Calculated properties

r²SCAN run on SrCaZnN₂ (space group Cmcm, #63) (remark: doubtful: it includes the strain energy of another functional's geometry) finished: formation energy = -0.79 eV per atom
LDA run on RuIr₅ (space group C2/m, #12), (010)-oriented surface, 8.1 Å thin film finished: calculated band gap = 0.00 eV
HSE06@PBE run on ordered In₀.₂₅Ga₀.₇₅P (space group P3m1, #156), (11-20)-oriented surface, 5.9 Å thin film finished: calculated smallest direct gap = 1.815 eV
GW (G0W0 from PBEsol) run on ordered Mg₀.₅Zn₀.₅O (space group P4/mmm, #123) finished: calculated band gap = 3.26 eV; vs measured: Mg0.5Zn0.5O (alloy): band gap 4.5 eV (film)
GGA-PBE run on Ni6GeSi (space group P4/mmm) finished: volume = 11.1 Å³ per atom
GGA-PBE run on KLaHf₂O₆ (space group I-42m, #121) (remark: doubtful: it includes the strain energy of another functional's geometry) finished: formation energy = -3.31 eV per atom
GGA-PBEsol run on ordered CdSe₀.₅Te₀.₅ (space group P-4m2, #115), neutral interstitial Se, 32-atom supercell at +2% (001) epitaxial strain finished: largest shift of a host atom = 1.242 Å
LDA run on chalcopyrite ZnSnP₂ (space group I-42d, #122), Au incorporated on the Zn sublattice, site fraction 1/8 finished: substitution energy = 0.98 eV